Computed values

When the surface reaction SiH₂F_ads → SiH₂_ads + F_ads on single-crystal Pt(111) is calculated with r²SCAN+rVV10//rev-vdW-DF2 (remark: the same calculation in rev-vdW-DF2 missed its lab check; only an estimate, as no saddle converged; further bonds break past the saddle; the top lies below the separated reactants or products), the activation barrier from the adsorbed reactant is 0.52 eV.

When loss of CH₃ from adsorbed Al(CH₃)₂Cl, giving Al(CH₃)Cl* and CH₃*, on Al-terminated Al₃Ta(110) already carrying 3.6 N(CH₃)₂ per nm² (1.4 nm² cell) is calculated with rev-vdW-DF2 (remark: this method missed its lab check on clean surfaces' barriers; the layer rearranges into a higher form than its reference, and a lower one may exist), the activation barrier from the adsorbed reactant is 0.61 eV and the energy of the transition state relative to the gas-phase reactant is -0.08 eV.

When the elementary step *SiH₂Br₂ → *SiH₂Br + *Br on tetragonal-phase MoSi₂(110) with mixed Mo/Si termination is calculated with r²SCAN+rVV10//rev-vdW-DF2 (remark: the same calculation in rev-vdW-DF2 missed its lab check; it probably has a faster way to split; the saddle is mainly another motion than the bond's breaking), the activation barrier from the adsorbed reactant is 0.21 eV and the energy of the transition state relative to the gas-phase reactant is -1.85 eV.

When the reaction Al(CH3)3Cl* → Al(CH3)3* + Cl* on Al-terminated Ni2Al3(10-11) is calculated with RPBE//rev-vdW-DF2 (remark: the saddle has no imaginary mode on a rigid slab; an earlier saddle may be higher), the activation barrier from the adsorbed reactant is 0.47 eV.

We ran RPBE//rev-vdW-DF2 on *CH₃O → *HCHO + *H on Mo₅Si₃(110) (Si-terminated) and found that its activation barrier from the adsorbed reactant is 1.48 eV.

When CH₃CH₂C(ads) → CH₃CHC(ads) + H(ads) on Ti₅Si₃(0001) with mixed Si/Ti termination is calculated with rev-vdW-DF2 (remark: this method missed its lab check; the program warned about an electronic state; the barrier may be too low, as DFT didn't follow the whole path), the activation barrier from the adsorbed reactant is 0.80 eV.

When the reaction Ni(CH2CHCH2)(Cp)* → Ni(Cp)* + CH2CHCH2* on Ni/Si-terminated NiSi(111) precovered with 1.9 (Cp) per nm² (1.54 nm² cell) is calculated with r²SCAN+rVV10//rev-vdW-DF2 (remark: the same calculation in rev-vdW-DF2 missed its lab check on clean surfaces' barriers; DFT didn't follow the whole path), the activation barrier from the adsorbed reactant is 0.40 eV and the energy of the transition state relative to the gas-phase reactant is -1.77 eV.

When the reaction Me-amd* → CH3CNCH3* + CH3N* on Al/Cu-terminated η2-CuAl(001) (axes b < c < a) (Me-amd: N,N'-dimethylacetamidinate) is calculated with r²SCAN+rVV10//rev-vdW-DF2 (remark: the same calculation in rev-vdW-DF2 missed its lab check; a much lower path may exist), the activation barrier from the adsorbed reactant is 1.46 eV.

When SiHN(CH₃)₂* → N(CH₃)₂* + SiH* on Co/Si-terminated CoSi₂(110) is calculated with rev-vdW-DF2 (remark: this method missed its lab check), the activation barrier from the adsorbed reactant is 0.51 eV.

We ran optB88-vdW//rev-vdW-DF2 on the reaction HCl* → Cl* + H* on Si-terminated IrSi(011) (axes b < a < c) precovered with 5.1 OH per nm² (1.57 nm² cell) (remark: the same calculation in rev-vdW-DF2 missed its lab check on clean surfaces' barriers) and found that its activation barrier from the adsorbed reactant is 0.15 eV, its reverse activation barrier from the separately adsorbed products is 0.78 eV and its energy of the transition state less that on the clean surface, both relative to the gas is -0.08 eV.

When the reaction SiHCl3* → SiHCl2* + Cl* on Si-terminated C54-TiSi2(111) precovered with 3.7 N(CH3)2 per nm² (1.36 nm² cell) is calculated with rev-vdW-DF2 (remark: this method missed its lab check on clean surfaces' barriers; the barrier may be too high, as the path starts above the reactants' lowest state; the surface itself rearranges; only an estimate, as no saddle converged), the activation barrier from the adsorbed reactant is 1.09 eV and the energy of the transition state relative to the gas-phase reactant is 0.70 eV.

We ran RPBE//rev-vdW-DF2 on the Mo((CH₃)₃CN)2(N(CH₃)₂)2* → Mo((CH₃)₃CN)2(CH₃NCH₂)(N(CH₃)₂)* + H* step on Mo(110) with a preadsorbed CO layer of 4.6 nm⁻² (1.75 nm² cell) and found that its activation barrier from the adsorbed reactant is 0.47 eV and its energy of the transition state less that on the clean surface, both relative to the gas is 0.28 eV.

We ran rev-vdW-DF2 on CH₃CH₂CH₂* → CH₃CHCH₂* + H* on Al/Cu-terminated θ-CuAl₂(101) (remark: this method missed its lab check) and found that its activation barrier from the adsorbed reactant is 1.22 eV.

We ran RPBE//rev-vdW-DF2 on the reaction CH3N(CH3)CH2CHNCH3* → CH3N(CH3)CH2CHNCH2* + H* on Al-terminated NiAl(100) and found that its activation barrier from the adsorbed reactant is 0.68 eV and its energy of the transition state relative to the gas-phase reactant is -1.09 eV.

We ran optB88-vdW//rev-vdW-DF2 on the step (CH₃)₃CNH₂* → CH₃C(CH₂)(CH₃)NH₂* + H* on DMBD-precovered Ru(0001) (1.3 DMBD/nm²) (1.59 nm² cell, dmbd: 2,3-dimethylbutadiene) (remark: the same calculation in rev-vdW-DF2 missed its lab check on clean surfaces' barriers) and found that its activation barrier from the adsorbed reactant is 0.72 eV.

When the reaction Si2H6* → 2 SiH3* on Ru/Si-terminated CsCl-type RuSi(110) precovered with 6.2 CO per nm² (0.97 nm² cell) is calculated with r²SCAN+rVV10//rev-vdW-DF2 (remark: the same calculation in rev-vdW-DF2 missed its lab check on clean surfaces' barriers; an adsorbate has partly split; an adsorbed state may be short-lived; it may split as it lands), the activation barrier from the adsorbed reactant is 0.73 eV.

When the surface reaction cyclo[C(CHCH)CH(O)CHCHCH](ads) → cyclo[C(CHC)CH(O)CHCHCH](ads) + H(ads) on Rh(100) is calculated with r²SCAN+rVV10//rev-vdW-DF2 (remark: the same calculation in rev-vdW-DF2 missed its lab check), the activation barrier from the adsorbed reactant is 0.55 eV.

We ran rev-vdW-DF2 on the reaction Hf(cyclo[CCHCHCHCH])(NH)Cl* → Hf(NH)Cl* + cyclo[CCHCHCHCH]* on Hf/N-terminated HfN(100) (remark: this method missed its lab check; the saddle has no imaginary mode on a rigid slab; a much lower path may exist; DFT didn't follow the whole path) and found that its activation barrier from the adsorbed reactant is 2.44 eV.

We ran rev-vdW-DF2 on the reaction SiH3CH3* → CH3* + SiH3* on Si-terminated TaSi2(10-12) precovered with 7.9 CH3 per nm² (1.53 nm² cell) (remark: this method missed its lab check on clean surfaces' barriers; the surface itself rearranges; the layer rearranges into a lower form than its reference; an adsorbed state may be short-lived; the layer has a lower arrangement that the search missed; the barrier may be too high, as the path starts above the reactants' lowest state; counts from the reactant's rearranged layer; the top may be too high, as its layer is in a higher form than the reactant's; further bonds break past the saddle) and found that its activation barrier from the adsorbed reactant is 2.16 eV.

We ran optB88-vdW//rev-vdW-DF2 on the elementary step SiBrCH₃* → CH₃* + SiBr* over silicon-terminated ZrSi₂(021) indexed with c < a < b (remark: the same calculation in rev-vdW-DF2 missed its lab check) and found that its activation barrier from the adsorbed reactant is 1.41 eV.

When SiClF* → SiF* + Cl* on Si-terminated HfSi(210) (b < c < a) is calculated with optB88-vdW//rev-vdW-DF2 (remark: the same calculation in rev-vdW-DF2 missed its lab check), the activation barrier from the adsorbed reactant is 0.16 eV.

When the reaction Ir(C2H4)2(Cp)* → Ir(C2H4)2* + (Cp)* on Ir(111) precovered with 5.6 CO per nm² (1.61 nm² cell) is calculated with optB88-vdW//rev-vdW-DF2 (remark: the same calculation in rev-vdW-DF2 missed its lab check on clean surfaces' barriers; DFT didn't follow the whole path), the activation barrier from the adsorbed reactant is 0.87 eV.

We ran optB88-vdW//rev-vdW-DF2 on the reaction Al(N(CH3)2)3* → Al(N(CH3)2)2* + N(CH3)2* on Al/Sc-terminated Al3Sc(111) precovered with 2.5 (Cp) per nm² (2.03 nm² cell) (remark: the same calculation in rev-vdW-DF2 missed its lab check on clean surfaces' barriers; the surface itself rearranges) and found that its activation barrier from the adsorbed reactant is 0.78 eV, its energy of the transition state relative to the gas-phase reactant is -0.47 eV and its energy of the transition state less that on the clean surface, both relative to the gas is 1.12 eV.

We ran optB88-vdW//rev-vdW-DF2 on the reaction Ru(Me-amd)2(CO)2* → Ru(CH3NC(CH3)NCH2)(Me-amd)(CO)2* + H* on Al-terminated RuAl(100) precovered with 4.3 C2H5 per nm² (1.61 nm² cell, Me-amd: N,N'-dimethylacetamidinate) (remark: the same calculation in rev-vdW-DF2 missed its lab check on clean surfaces' barriers) and found that its activation barrier from the adsorbed reactant is 1.60 eV and its energy of the transition state relative to the gas-phase reactant is 0.32 eV.

We ran optB88-vdW//rev-vdW-DF2 on Si₃H₈* → SiH₃SiH₂SiH₂* + H* on the Si-terminated NbSi₂(10-12) surface with 7.8 CH₃/nm² preadsorbed (1.53 nm² cell) (remark: the same calculation in rev-vdW-DF2 missed its lab check on clean surfaces' barriers; the surface itself rearranges; it may split as it lands; may include a further rebuilding of the surface; getting through the layer probably has a higher barrier) and found that its activation barrier from the adsorbed reactant is 0.25 eV.

We ran rev-vdW-DF2 on the reaction MoBr3* → MoBr2* + Br* on Si-terminated Mo3Si(110) precovered with 17.7 Si per nm² (1.35 nm² cell) (remark: this method missed its lab check on clean surfaces' barriers; the surface itself rearranges; an adsorbed state may be short-lived; the search may have missed a lower arrangement of the layer) and found that its activation barrier from the adsorbed reactant is 0.14 eV.

When the reaction SiH2I2* → SiHI2* + H* on Co/Si-terminated CoSi(100) precovered with 3.4 CH2CHCH2 per nm² (1.17 nm² cell) is calculated with optB88-vdW//rev-vdW-DF2 (remark: the same calculation in rev-vdW-DF2 missed its lab check on clean surfaces' barriers; the layer rearranges into a higher form than its reference, and a lower one may exist; it may split as it lands), the activation barrier from the adsorbed reactant is 0.02 eV.

When the reaction Ti(N(CH3)2)2Cl2* → Ti(N(CH3)2)Cl2* + N(CH3)2* on Al-terminated γ-TiAl(110) precovered with 3.7 N(CH3)2 per nm² (1.37 nm² cell) is calculated with optB88-vdW//rev-vdW-DF2 (remark: the same calculation in rev-vdW-DF2 missed its lab check on clean surfaces' barriers; the layer rearranges into a higher form than its reference, and a lower one may exist), the activation barrier from the adsorbed reactant is 2.59 eV and the energy of the transition state relative to the gas-phase reactant is 1.75 eV.

When the reaction Sc(cyclo[C(CH2)CHCHCHCH])* → Sc* + cyclo[C(CH2)CHCHCHCH]* on Sc/Si-terminated ScSi(010) (axes c < a < b) is calculated with r²SCAN+rVV10//rev-vdW-DF2 (remark: the same calculation in rev-vdW-DF2 missed its lab check), the activation barrier from the adsorbed reactant is 1.81 eV.

We ran optB88-vdW//rev-vdW-DF2 on the reaction Si₃H₈* → SiH₃SiH₂* + SiH₃* on Si-terminated tetragonal WSi₂(112) precovered with 4.8 CH₃ per nm² (1.24 nm² cell) (remark: the same calculation in rev-vdW-DF2 missed its lab check on clean surfaces' barriers; the barrier may be too high, as the path starts above the reactants' lowest state; the layer rearranges into a higher form than its reference, and a lower one may exist; DFT didn't follow the whole path) and found that its activation barrier from the adsorbed reactant is 1.74 eV, its energy of the transition state relative to the gas-phase reactant is 1.23 eV and its energy of the transition state less that on the clean surface, both relative to the gas is 1.25 eV.

We ran RPBE//rev-vdW-DF2 on bond scission in Mo(NH₃)P(PF₃)₂* to give Mo(NH₃)P(PF₃)* and PF₃* on a β-Mo₂N(001) slab terminated by Mo and N atoms (remark: only an estimate, as no saddle converged) and found that its activation barrier from the adsorbed reactant is 1.33 eV.

When the reaction SiCl4* → SiCl3* + Cl* on Si-terminated PtSi(011) (axes b < a < c) precovered with 5.7 Cl per nm² (1.58 nm² cell) is calculated with rev-vdW-DF2 (remark: this method missed its lab check on clean surfaces' barriers; the surface itself rearranges; the barrier may be too high, as the path starts above the reactants' lowest state; the saddle has no imaginary mode on a rigid slab; the layer rearranges into a higher form than its reference, and a lower one may exist), the activation barrier from the adsorbed reactant is 2.10 eV.